Mg2Be3Si (P63/mmc) / r²SCAN / density 2.25 g/cm³ / energy above competing phases 231 meV/atom / cohesive energy 3.12 eV/atom / states at Fermi level 0.28 per eV per atom
PO2Cl3 (P2_1, no. 4) / r2SCAN+D4 / density 2.08 g/cm³ / energy above competing phases 183 meV/atom
ferberite (FeWO4) / r2SCAN+U / density 7.46 g/cm³ [experiment: density 7.391 g/cm³ (monoclinic)]
V2O5 (Fdd2, no. 43) / r²SCAN / density 2.16 g/cm³ / cohesive energy 5.79 eV/atom [experiment: V2O5 (Pmmn): cohesive energy 5.68 eV per atom (atomization enthalpy at 298 K, from measured heats, thermochemical cycle); V2O5 (orthorhombic, Pmmn): density 3.35 g/cm³]
RbMn6As7O24 (P21/m) / r2SCAN+U / density 4.39 g/cm³ / energy above competing phases -10 meV/atom
Li6MnSb3 (I-4m2, no. 119) / GGA-PBE / density 3.77 g/cm³ / energy above competing phases 73 meV/atom / cohesive energy 2.62 eV/atom / states at Fermi level 0.22 per eV per atom
SrCuScSe3 (Cmcm, no. 63) / vdW-DF3-opt2 / density 5.39 g/cm³ / energy above competing phases -36 meV/atom
Cs2HfTe3 (Cmcm, no. 63) / GGA-PBE / density 4.91 g/cm³ / cohesive energy 3.55 eV/atom
CaMnFe2O6 (Amm2, no. 38) / r2SCAN+U / density 4.00 g/cm³
NaFe2S3 (P2_1/m, no. 11) / r²SCAN / density 2.84 g/cm³ / energy above competing phases -3 meV/atom / cohesive energy 4.01 eV/atom
Nb4SnB4S (P-6m2, no. 187) / GGA-PBE / density 7.36 g/cm³ / energy above competing phases 83 meV/atom / cohesive energy 6.61 eV/atom / states at Fermi level 0.50 per eV per atom
KAlW2O8 (P-3m1, no. 164) / r²SCAN / density 4.96 g/cm³ / energy above competing phases 11 meV/atom / cohesive energy 6.15 eV/atom
CrSb3O6 (R3c, no. 161) / r2SCAN+U / density 5.24 g/cm³ / energy above competing phases 171 meV/atom
SiCCl4F4 (P-43m, no. 215) / r2SCAN+rVV10 / density 1.93 g/cm³ / energy above competing phases 45 meV/atom / cohesive energy 3.94 eV/atom
Be5Se4I2 (P-4m2, no. 115) / r2SCAN+rVV10 / density 4.49 g/cm³ / energy above competing phases 23 meV/atom / cohesive energy 3.85 eV/atom
KSrSb (P4/nmm) / GGA-PBE / density 3.08 g/cm³ / energy above competing phases -4 meV/atom / cohesive energy 2.49 eV/atom